Calculated properties

Formula  Space group  Functional  Bulk modulus [GPa]
TmIr2B  P6_222  DFT (PBE)  196